According to SevenNet-l3i5 (machine-learned potential), AgHgN in P-6m2 (remark: doubtful: the cell is unstable against strain in DFT) has a bulk modulus of 73 GPa. According to DFT (PBE), InGa2P3 in P63mc (on the lattice of InGa2As3) has a bulk modulus of 35 GPa.